Sn_3/ML-WS2 (ML = monolayer), most stable three-dimensional or standing geometry by r2SCAN+rVV10 -> closest Sn···Sn contact within the cluster 2.71 Å, minimum distance to surface S atoms 2.85 Å, cluster charge by Bader (QTAIM) partitioning 0.30 e, net Hirshfeld spin moment of the cluster 0.0 μB, cluster–support adhesion energy, E_adh (gas-phase cluster fixed in the adsorbed geometry as reference, positive for binding) 0.81 eV